Calculated properties

Compound	Space group	Theory	Average DOS within approximately ±0.4 eV of the Fermi level [states/eV per atom]
Cu₃AgPt	Cm	DFT-r2SCAN	0.327